DFT results

Within r2SCAN meta-GGA, ReBaO4Cl [No. 31] is found to have a splitting of the top two valence bands of 0.10 eV.
ZnMg30CaO32 [No. 123] was studied in r2SCAN meta-GGA, where its splitting of the top two valence bands equals 0.03 eV.
C13H13OP [No. 7] was studied in r2SCAN+rVV10, where its splitting of the top two valence bands equals 0.00 eV.
Within r2SCAN meta-GGA, ZrOF2 [No. 52] is found to have a splitting of the top two valence bands of 0.00 eV.
C16H14S4 [No. 14] was studied in r2SCAN+rVV10, where its splitting of the top two valence bands equals 0.00 eV.
Within r2SCAN meta-GGA, CdSiTeO6 [No. 163] is found to have a splitting of the top two valence bands of 0.00 eV.
InTeS [No. 14] was studied in r2SCAN+rVV10, where its splitting of the top two valence bands equals 0.00 eV.
NbGaSr2O6 [No. 12] was studied in r2SCAN meta-GGA, where its splitting of the top two valence bands equals 0.00 eV.
Rb2Ca(CO3)2 [R-3m] was studied in r2SCAN meta-GGA, where its splitting of the top two valence bands equals 0.11 eV.
Within r2SCAN meta-GGA, In2ZnAg2S5 [No. 8] is found to have a splitting of the top two valence bands of 0.35 eV.
Within r2SCAN meta-GGA, Al2SrAs2 [No. 10] is found to have a splitting of the top two valence bands of 0.29 eV.
Within r2SCAN+rVV10, SiBrCl [No. 9] is found to have a splitting of the top two valence bands of 1.54 eV.
Tb3WO9B [No. 173] was studied in r2SCAN meta-GGA, where its splitting of the top two valence bands equals 0.00 eV.
Within r2SCAN+rVV10, C15H12MoN2O6 [P-1] is found to have a splitting of the top two valence bands of 0.14 eV.
Within r2SCAN meta-GGA, Rb2W2O7 [Pbam] is found to have a splitting of the top two valence bands of 0.00 eV.
RhCsH4 [No. 15] was studied in r2SCAN meta-GGA, where its splitting of the top two valence bands equals 0.00 eV.
Within r2SCAN meta-GGA, CoMgIO6 [No. 149] is found to have a splitting of the top two valence bands of 0.14 eV.
SrTlSBr [No. 160] was studied in r2SCAN+rVV10, where its splitting of the top two valence bands equals 0.68 eV.
InY2RbSe4 [No. 187] was studied in r2SCAN+rVV10, where its splitting of the top two valence bands equals 0.78 eV.
CdAg2SiSe2S2 [No. 42] was studied in r2SCAN meta-GGA, where its splitting of the top two valence bands equals 0.60 eV.
Within r2SCAN meta-GGA, SrGa2As2 [P63/mmc] is found to have a splitting of the top two valence bands of 1.14 eV.
ULa2Ba3N6 [No. 12] was studied in r2SCAN meta-GGA, where its splitting of the top two valence bands equals 0.18 eV.
Within r2SCAN meta-GGA, HfMgY2O6 [No. 146] is found to have a splitting of the top two valence bands of 0.00 eV.
RbH2Cl [No. 59] was studied in r2SCAN+rVV10, where its splitting of the top two valence bands equals 0.00 eV.
C24H35I2NO5 [P1] was studied in r2SCAN+rVV10, where its splitting of the top two valence bands equals 0.02 eV.
Within r2SCAN meta-GGA, Na2GeIr2S6 [C2/m] is found to have a splitting of the top two valence bands of 0.00 eV.
Within r2SCAN+rVV10, LiCs2AsI6 [No. 225] is found to have a splitting of the top two valence bands of 0.00 eV.
Within r2SCAN+rVV10, CuSbS3 [No. 148] is found to have a splitting of the top two valence bands of 0.00 eV.
Within r2SCAN+rVV10, CdCuTlS2 [No. 13] is found to have a splitting of the top two valence bands of 0.40 eV.
Within r2SCAN meta-GGA, LaKO2 [No. 166] is found to have a splitting of the top two valence bands of 0.00 eV.
Within r2SCAN+rVV10, CuLa2NaS4 [No. 63] is found to have a splitting of the top two valence bands of 0.00 eV.
Within r2SCAN meta-GGA, PbLi2GeO4 [No. 31] is found to have a splitting of the top two valence bands of 0.00 eV.